Computed values

trigonal magnesium boride Mg2B [P-3m1]
functional: r2SCAN
V/N: 16 Å3/atom

tetragonal intermetallic Sr2Ni3CuSn4 [P-4m2]
functional: r2SCAN
V/N: 21 Å3/atom

tetragonal intermetallic ScTiCu4 [P4/mmm]
functional: r2SCAN
V/N: 14 Å3/atom

YAuAl4 [Cmcm]
functional: r2SCAN
V/N: 19 Å3/atom

WMnPt6 [P4/mmm]
functional: r2SCAN
V/N: 15 Å3/atom

ZrCoRhSn [F-43m]
functional: r2SCAN
V/N: 16 Å3/atom

tetragonal intermetallic TaNb2Rh [P4_2/mmc]
functional: r2SCAN
V/N: 17 Å3/atom

rhombohedral intermetallic YCu8Ag3 [R3m]
functional: r2SCAN
V/N: 14 Å3/atom